Calculated properties

AlGaN:Si (Al content 80%, Si concentration 10^19.5 cm⁻³, T_growth = 900 °C, Δμ(N) = −0.75 eV)
functional: VASP (PBEsol, Makov-Payne)
log10 of the free electrons per cm³: 18.43
supersaturation of the donor: 0.371 eV